DFT results

crystal; symmetry; case; theory; remark; result
Cu2O; No. 224; Ag in an interstitial position; HSE; "a lower state may be missing; this method missed its lab check on levels"; "0–0 transition energy for hole capture starting from charge state 0 1.40 eV; relaxation energy E_rel (hole capture, initial charge 0) 0.14 eV; mean energy of the phonons coupled to hole capture by a centre of charge 0 50 meV; classical hole capture barrier from the configuration coordinate diagram (initial charge 0) 2.80 eV; PL band maximum ħω_max for radiative capture of a VBM hole in charge state 0 1.26 eV; PL FWHM (300 K, hole capture, initial charge 0) 0.23 eV"
InAl3As4; No. 215; Ta in an interstitial position, ordered phase of the alloy; HSE; "a lower state may be missing; this method missed its lab check on levels"; "0–0 transition energy for hole capture starting from charge state +1 1.13 eV; relaxation energy E_rel (hole capture, initial charge +1) 0.17 eV; mean energy of the phonons coupled to hole capture by a centre of charge +1 32 meV; Huang–Rhys factor (lower bound) for hole capture in the +1 charge state 5.4; classical hole capture barrier from the configuration coordinate diagram (initial charge +1) 1.30 eV; PL band maximum ħω_max for radiative capture of a VBM hole in charge state +1 0.95 eV"
Al8SbAs7; F-43m; interstitial Ti, an ordered alloy; HSE; "a lower state may be missing; this method missed its lab check on levels"; "ZPL position for electron capture by a center of charge +2 1.07 eV; Franck-Condon shift dFC for capture of an electron by a center of charge +2 0.13 eV; average vibrational quantum for electron capture by a centre of charge +2 40 meV; lower bound on the Huang–Rhys factor S for electron capture in charge state +2 3.3; classical ΔEb for nonradiative electron capture at charge +2 1.68 eV; peak emission energy Eem for electron capture at charge +2 (if radiative) 0.94 eV"
Si2CN4; No. 41; W in an interstitial position; DD-RSH-CAM; "a lower state may be missing; this method missed its lab check on levels"; "ZPL position for electron capture by a center of charge +1 4.36 eV; Franck-Condon shift dFC for capture of an electron by a center of charge +1 1.19 eV; average vibrational quantum for electron capture by a centre of charge +1 72 meV; lower bound on the Huang–Rhys factor S for electron capture in charge state +1 16.6; classical ΔEb for nonradiative electron capture at charge +1 2.10 eV; peak emission energy Eem for electron capture at charge +1 (if radiative) 3.17 eV"
tetragonal BaTiO3; P4mm; interstitial Mn; r2SCAN with HSE06 band edges; "the perfect host is probably unstable at 0 K; a lower state may be missing"; "0–0 transition energy for hole capture starting from charge state +2 2.76 eV; relaxation energy E_rel (hole capture, initial charge +2) 0.43 eV; mean energy of the phonons coupled to hole capture by a centre of charge +2 72 meV; Huang–Rhys factor (lower bound) for hole capture in the +2 charge state 6.0; classical hole capture barrier from the configuration coordinate diagram (initial charge +2) 3.15 eV; PL FWHM (300 K, hole capture, initial charge +2) 0.44 eV"
Al7BN8; No. 8; Mn atom occupying a B lattice site, ordered phase of the alloy; r2SCAN with HSE06 band edges; this method missed its lab check on levels; "ZPL position for electron capture by a center of charge 0 2.78 eV; Franck-Condon shift dFC for capture of an electron by a center of charge 0 0.76 eV; average vibrational quantum for electron capture by a centre of charge 0 85 meV; lower bound on the Huang–Rhys factor S for electron capture in charge state 0 8.9; classical ΔEb for nonradiative electron capture at charge 0 1.35 eV; emission bandwidth at 300 K for electron capture by a center of charge 0 0.62 eV"
Ga7AlAs8; No. 216; Bi atom occupying a Ga lattice site, alloy with ordered site occupancy, 4a crystallographic site with 4 adjacent arsenic atoms, 2.46 Å away on average; HSE; -; 0–0 transition energy for hole capture starting from charge state 0 0.89 eV
argutite (GeO2); -; Pt atom occupying a Ge lattice site; r2SCAN with HSE06 band edges; -; "ZPL position for electron capture by a center of charge +1 2.78 eV; Franck-Condon shift dFC for capture of an electron by a center of charge +1 0.59 eV; average vibrational quantum for electron capture by a centre of charge +1 89 meV; lower bound on the Huang–Rhys factor S for electron capture in charge state +1 6.6; classical ΔEb for nonradiative electron capture at charge +1 2.05 eV; emission bandwidth at 300 K for electron capture by a center of charge +1 0.55 eV"
luzonite-type Ga3AlAs4; -; Sn atom occupying an As lattice site, ordered phase of the alloy; HSE; not checked against measurements; ZPL position for electron capture by a center of charge 0 1.27 eV
normal spinel MgAl2O4; -; vanadium atom occupying an Al lattice site; r2SCAN with HSE06 band edges; this method missed its lab check on levels; "ZPL position for electron capture by a center of charge +1 4.11 eV; Franck-Condon shift dFC for capture of an electron by a center of charge +1 1.13 eV; average vibrational quantum for electron capture by a centre of charge +1 88 meV; lower bound on the Huang–Rhys factor S for electron capture in charge state +1 12.8; classical ΔEb for nonradiative electron capture at charge +1 1.98 eV; emission bandwidth at 300 K for electron capture by a center of charge +1 0.77 eV"
HfSiO4; No. 141; Pb atom occupying a Hf lattice site; HSE; a charge may not be stable; "0–0 transition energy for hole capture starting from charge state -1 3.65 eV; relaxation energy E_rel (hole capture, initial charge -1) 1.10 eV; mean energy of the phonons coupled to hole capture by a centre of charge -1 80 meV; Huang–Rhys factor (lower bound) for hole capture in the -1 charge state 13.7; classical hole capture barrier from the configuration coordinate diagram (initial charge -1) 1.47 eV; PL band maximum ħω_max for radiative capture of a VBM hole in charge state -1 2.55 eV"
paraguanajuatite (Bi2Se3); -; Cu atom occupying a Bi lattice site; DD-RSH-CAM; this method missed its lab check on levels; "ZPL position for electron capture by a center of charge -1 0.33 eV; Franck-Condon shift dFC for capture of an electron by a center of charge -1 0.62 eV; average vibrational quantum for electron capture by a centre of charge -1 10 meV; lower bound on the Huang–Rhys factor S for electron capture in charge state -1 64.2; classical ΔEb for nonradiative electron capture at charge -1 0.03 eV"
α-As2Se3; -; Au in an interstitial position; r2SCAN+rVV10 with HSE06 band edges; a lower state may be missing; "0–0 transition energy for hole capture starting from charge state -1 1.13 eV; relaxation energy E_rel (hole capture, initial charge -1) 0.45 eV; mean energy of the phonons coupled to hole capture by a centre of charge -1 15 meV; classical hole capture barrier from the configuration coordinate diagram (initial charge -1) 0.25 eV; PL FWHM (300 K, hole capture, initial charge -1) 0.37 eV"
stibnite (Sb2S3); -; Au atom occupying a Sb lattice site, 4c Wyckoff site, 6 S neighbors, mean distance 2.84 Å; r2SCAN+rVV10 with HSE06 band edges; -; "ZPL position for electron capture by a center of charge 0 0.98 eV; Franck-Condon shift dFC for capture of an electron by a center of charge 0 0.37 eV; average vibrational quantum for electron capture by a centre of charge 0 27 meV; lower bound on the Huang–Rhys factor S for electron capture in charge state 0 13.8; classical ΔEb for nonradiative electron capture at charge 0 0.25 eV; emission bandwidth at 300 K for electron capture by a center of charge 0 0.34 eV"
wurtzite CdS; P63mc; Pt on Cd's site; HSE; -; "ZPL position for electron capture by a center of charge +1 1.43 eV; Franck-Condon shift dFC for capture of an electron by a center of charge +1 0.36 eV; average vibrational quantum for electron capture by a centre of charge +1 28 meV; lower bound on the Huang–Rhys factor S for electron capture in charge state +1 13.0; classical ΔEb for nonradiative electron capture at charge +1 0.79 eV; peak emission energy Eem for electron capture at charge +1 (if radiative) 1.07 eV"
GaAl7N8; No. 8; Bi atom occupying an Al lattice site, alloy with ordered site occupancy, 4b crystallographic site with 4 adjacent nitrogen atoms, 1.89 Å away on average; DD-RSH-CAM; -; "0–0 transition energy for hole capture starting from charge state 0 3.25 eV; relaxation energy E_rel (hole capture, initial charge 0) 0.72 eV; mean energy of the phonons coupled to hole capture by a centre of charge 0 69 meV; Huang–Rhys factor (lower bound) for hole capture in the 0 charge state 10.5; classical hole capture barrier from the configuration coordinate diagram (initial charge 0) 2.22 eV; PL band maximum ħω_max for radiative capture of a VBM hole in charge state 0 2.53 eV"